HSE06 run on m-HfO₂, complex formed by a La-on-Hf substitution and a N-on-O substitution, charge -1, spin 1/2, on the O site with 4 Hf at a mean 2.20 Å, about C1 symmetry, nucleus: Hf with 6 O at 2.04 to 2.29 Å and 1 N at 2.22 Å, 2.22 Å from the atom with the most spin (remark: this charge is never the stable one) finished: local spin population from Voronoi analysis = -0.004 electrons, integrated d spin density inside the atomic PAW sphere = -0.006 electrons
r²SCAN on HSE06 geometries run on HfSiO₄ (space group I4₁/amd, #141), complex formed by a Si antisite on the Hf site and an Y-on-Hf substitution, charge 0, spin 1/2, about Cs symmetry, nucleus: Si with 5 O at 1.72 to 1.83 Å and 1 Si at 2.51 Å, part of the defect, 2.72 Å from the atom with the most spin (remark: a lower, rearranged state exists) finished: local spin population from Voronoi analysis = -0.002 electrons
PBEsol on HSE06 geometries run on 4H-SiC, complex formed by a B-on-C substitution and a Si antisite on the C site, 4H polytype, charge 0, spin 1/2, on the quasi-cubic site of C and the quasi-cubic site of C, about C1 symmetry, nucleus: Si with 3 C at 1.87 to 1.88 Å and 1 Si at 2.20 Å, 4.91 Å from the atom with the most spin finished: local spin population from Voronoi analysis = 0.057 electrons
r²SCAN on HSE06 geometries run on m-ZrO₂, complex formed by a La-on-Zr substitution and a Ti-on-Zr substitution, charge 0, spin 1/2, about C1 symmetry, nucleus: Ti with 6 O at 1.85 to 2.14 Å, part of the defect, 2.89 Å from the atom with the most spin (remark: a lower, rearranged state exists) finished: local spin population from Voronoi analysis = -0.014 electrons
PBEsol on HSE06 geometries run on diamond cubic Si (space group Fd3̄m, #227), complex formed by a substitutional Au dopant and interstitial Mn, charge -1, spin 5/2, about C3v symmetry, nucleus: Si with 4 Si at 2.36 to 2.44 Å and 1 Mn at 2.73 Å, 2.73 Å from the atom with the most spin, mean of 3 alike (remark: not a gapped ground state in this method; sensitive to the k-mesh) finished: local spin population from Voronoi analysis = 0.045 electrons
r²SCAN on HSE06 geometries run on C (space group Fd-3m), Re on C's site, charge +1, spin 1, about Td symmetry, nucleus: C with 4 C at 1.52 to 1.55 Å, 3.93 Å from the atom with the most spin, mean of 12 alike finished: local spin population from Voronoi analysis = 0.004 electrons
r²SCAN on HSE06 geometries run on HfZrO₄ (space group Pc, #7), complex formed by a Sc-on-Hf substitution and an Y-on-Zr substitution, polar orthorhombic phase, Hf and Zr in alternate (001) planes, charge -1, spin 1/2, about C1 symmetry, nucleus: Y with 8 O at 2.15 to 3.07 Å, part of the defect, 2.37 Å from the atom with the most spin (remark: this charge is never the stable one) finished: local spin population from Voronoi analysis = -0.003 electrons